compound; symmetry; system; method; work function [eV]
cubic Ag2 Cd1 Li1; No. 225; (110) slab, 9.1 Å thick; PBEsol; 4.05